DFT results

Crystal & Space group & System & Theory & Remark & Result \\
\hline
gas-phase dissociation Zr(NMe2)2(OH)2⁺ → Zr(NMe2)(OH)2 + NMe2⁺ (rearranged) & - & - & ωB97M-V//ωB97X-D3(BJ) & not checked against measurements & dissociation energy at 0 K 2.37 eV \\
zinc-blende ZnS & #216 & Ti$_{\mathrm{Zn}}$ center, spin magnetic moments of 0 and 1 μB in charge states +2 and +1, respectively & r²SCAN & such energies were too low in their lab check & vertical emission energy if radiative (electron capture at charge +2) 1.77 eV; vertical photoionization energy (electron release from charge +1) 2.56 eV; vertical emission energy if radiative (hole capture at charge +1) 0.15 eV; vertical photoionization energy (hole release from charge +2) 0.94 eV \\
Si & - & Ga$_{\mathrm{Si}}$-Au$_{\mathrm{Si}}$ complex, charge +1, spin 1/2, about Cs symmetry, nucleus: Si with 4 Si at 2.33 to 2.36 Å, 6.14 Å from the atom with the most spin, mean of 2 alike & DD-PBE0 on HSE06 geometries & - & net spin on the atom (in its Voronoi cell) 0.028 electrons \\
phosphosilicate glass with one P to eight Si (modelled as Si32P4O74) & - & reaction P=O + HCl → P(Cl)-OH of one molecule with one P=O bond, at one 1.45 Å bond picked as typical, with the attacked P bonded to O at 1.45, O at 1.55, O at 1.55 and O at 1.59 Å, and the double bond's O to 1 P & transition-state theory on r2SCAN+rVV10 & not checked against measurements; the glass is a bond-switching model; rough, as the saddle's unstable mode wasn't resolved; no tunnelling or back reaction & log10 of the prefactor in s⁻¹ (including the zero-point term, 25 °C) 11.3; log10 of the rate constant in s⁻¹ (once the molecule is beside the bond, 400 °C) 0.8; log10 of the rate per bond in s⁻¹ (in equilibrium with the gas at 1 bar, 400 °C) -4.5; log10 of the prefactor in s⁻¹ (including the zero-point term, 400 °C) 12.0; log10 of the rate constant in s⁻¹ (once the molecule is beside the bond, 900 °C) 5.8; log10 of the rate per bond in s⁻¹ (in equilibrium with the gas at 1 bar, 900 °C) -0.3 \\
amorphous indium zinc oxide with an atomic In:Zn ratio of 1:5 & - & H atom (neighbours Zn at 1.69 Å (which has 3 O), Zn at 1.74 Å (3 O), Zn at 1.75 Å (3 O); nearest O at 2.36 and 2.52 Å) at an O vacancy with one H 3.3 Å away (charge 0; as H on metal; the missing O was bonded to 4 Zn; the metals nearest to the vacant site are In at 1.8 Å, Zn at 2.0 Å, Zn at 2.1 Å, In at 2.5 Å and Zn at 3.4 Å) & HSE06 on r2SCAN geometries & a learned potential made the glass; it may ionize in a larger cell; this form is never the stable one in HSE06 & net s spin on the atom (in its PAW sphere) 0.001 electrons \\
clean silicon (001) 2×1 surface under an equibiaxial in-plane strain of −3.0% & - & neutral Sb atom on Si's site, 2.22 nm² surface cell & r2SCAN+rVV10 & - & mean length of the Sb atom's bonds to the host (in the sixth atomic layer) 2.53 Å; mean length of the Sb atom's bonds to the host (in the ninth atomic layer) 2.53 Å \\
hydroxylated anatase TiO$_{2}$ (001) facet with 4.7 singly coordinated OH groups per nm² & - & Cl atom (bonded to Zr, and to Ti of the surface; one of 3 alike) of intact adsorbed ZrCl4, coverage 0.78 × 10¹⁴ cm⁻² & PBEsol ΔSCF on r2SCAN+rVV10 geometries & not checked against measurements; the real surface's full reconstruction is left out & core-level Cl 2p3/2 binding-energy shift (relative to Cl bonded to Zr in gaseous ZrCl4) -1.98 eV \\
N on O's site near the interface of amorphous Al2O3 on amorphous InGa3Zn2O8 & - & 1.1 Å into the amorphous InGa3Zn2O8 from interface 1, at a site bonded to 2 Ga + 1 In & HSE06 & one site in one model; a metastable level; this method missed its lab check; includes rebonding & vertical level above valence band of amorphous InGa3Zn2O8 (charge 0 to -1) 3.13 eV; relaxation energy after the vertical transition (charge 0 to -1) 1.53 eV; mass-weighted displacement ΔQ between the charge states (0/-1) 12.3 amu^½ Å \\
a single Mo adatom at an A step (with a square microfacet) of Au(111) & - & - & PBEsol & the same calculation in r2SCAN+rVV10 missed its lab check on barriers; the adatom is metastable, as it's lower once it enters or rearranges the surface & hopping barrier on the upper terrace 0.104 eV; hopping barrier along the step's foot 0.645 eV; barrier for descending the step by a hop, from its upper edge 0.553 eV; Ehrlich-Schwoebel barrier by a hop (descent saddle less terrace saddle) 0.388 eV; barrier for descending the step by exchange, from its upper edge 0.006 eV; Ehrlich-Schwoebel barrier by exchange (descent saddle less terrace saddle) -0.160 eV \\
SiH$_{3}$CH$_{3}$* → SiH$_{2}$CH$_{3}$* + H* on NiSi(111), Ni/Si termination, 1.9 OCH(CH3)CH2NMe2 per nm² precoverage & - & 1.54 nm² cell, dmap: 1-dimethylamino-2-propoxide & harmonic transition-state theory on optB88-vdW//rev-vdW-DF2 & the same calculation in rev-vdW-DF2 missed its lab check on clean surfaces' barriers; an adsorbed state may be short-lived; the layer has a lower arrangement that the search missed; the saddle has no imaginary mode on a rigid slab; the barrier may be too low, as DFT didn't follow the whole path & log10 of the forward rate constant in s⁻¹ (200 °C) 10.3; log10 of the forward rate constant in s⁻¹ (300 °C) 10.4; log10 of the forward rate constant in s⁻¹ (400 °C) 10.5 \\
4H-SiC & P63mc & Si on C's site next to a vacancy of C, in its lowest form at each charge & DD-r2SCAN & not checked against measurements & lowest principal value of the elastic dipole (positive if it expands the crystal) (charge +2, Fermi level at the valence band top) 13.2 eV; middle principal value of the elastic dipole (positive if it expands the crystal) (charge +2, Fermi level at the valence band top) 22.6 eV; highest principal value of the elastic dipole (positive if it expands the crystal) (charge +2, Fermi level at the valence band top) 27.5 eV \\
amorphous InGaZnO$_{4}$ with a low mass density of 4.75 g cm⁻³ & - & O atom (neighbours Ga at 1.86 Å (which has 4 O), In at 2.11 Å (5 O), In at 2.14 Å (4 O)), quenched sample no. 7, free of defects, convolved with a 1 eV broadening function, energies calibrated on the observed peak of ZnO & r2SCAN with a full core hole & such values missed their lab check; a learned potential made the glass & onset of the O K-edge absorption (where the cross-section reaches 0.25 Mb) 531.86 eV; centroid of the O K-edge absorption (over 528 to 548 eV) 538.10 eV; peak energy of the O K-edge absorption (1st of 2 peaks) 533.7 eV; peak energy of the O K-edge absorption (2nd of 2 peaks) 537.1 eV \\
dried a-SiO$_{2}$ with strained, exposed Si atoms and 1.4 free OH groups per nm² & - & N atom (bonded to 2 C and Zr, and to Si of the surface; one of 2 alike) of intact adsorbed ZrCp(NMe2)3, coverage 0.69 × 10¹⁴ cm⁻² & r2SCAN ΔSCF on r2SCAN+rVV10 geometries & its lab check passed, but had no case like this; one small patch, and a learned potential made the glass; the surface is metastable, as it has a lower form; partly dissociated, with a bond stretched by over 18%; at best metastable, as a reacted form is lower & core-level N 1s binding energy (from the vacuum level of the adsorbate-free surface, calibrated to one measured line) 405.02 eV \\
amorphous indium zinc oxide with an atomic In:Zn ratio of 5:1 & - & O atom (bonded to 3 In and 1 Zn; 2.91 Å from the defect) at an O vacancy with one H 4.1 Å away (charge +1; as H on metal; the missing O was bonded to 4 In; the metals nearest to the vacant site are In at 2.2 Å, In at 2.3 Å, In at 2.5 Å, In at 2.7 Å and Zn at 2.9 Å) & HSE06 on r2SCAN geometries & such values missed their lab check; a learned potential made the glass & quadrupole coupling C_Q of ¹⁷O 5.37 MHz \\
non-crystalline Si$_{2}$N$_{2}$O with functional groups at areal densities of 1.7 nm⁻² (NH$_{2}$), 3.4 nm⁻² (OH) and 3.4 nm⁻² (NH) & - & etch step (*N)(*O)2Si(NH2) + HF(g) + NH3(g) → (*N)(*O)2SiF + NH3(g) + NH3(g) (HF replacing NH2, with NH3 as the proton's relay), Si site, starting coordination 2 O (1.63, 1.64 Å) + 2 N (1.71, 1.72 Å), rupture of the 1.71 Å bond, lateral cell area 1.18 nm² & rev-vdW-DF2//r2SCAN+rVV10 & r2SCAN+rVV10 missed its lab check on barriers; a higher saddle may lie on the way; its edge-sharing tetrahedra may be unusually reactive; one patch of a glass that a learned potential made; one site of one small amorphous model; the saddle covers only a later part of the step; the saddle covers only part of the step; the saddle may be that of another motion; the surface is metastable, as it has a lower form & reverse barrier (from the adsorbed products) 0.86 eV \\
diamond-cubic Ge & Fd-3m & vanadium (V, which isn't a vacancy) on Ge's site, at the measured lattice, charge -1, spin 1, about Td symmetry, nucleus: Ge with 3 Ge at 2.44 Å and 1 V at 2.47 Å, 2.47 Å from the atom with the most spin, mean of 4 alike & PBEsol on HSE06 geometries & the isotropic part lacks core polarization & isotropic ⁷³Ge hyperfine coupling a 20.8 MHz; axial ⁷³Ge hyperfine coupling b (A∥ = a + 2b) 0.88 MHz \\